| Formula | Symmetry | System | Method | Result |
|---|---|---|---|---|
| Ge8 Si7 Sn1 | P3m1 | neutral O interstitial, 32 atoms/cell | SCAN | calculated largest gap near EF 0.414 eV; calculated energy gap between occupied and unoccupied states 0.414 eV |
| Cl1 Cs1 F1 | I4/mmm | (110) face, slab thickness = 6.0 Å | HISS | calculated E_gap 5.88 eV |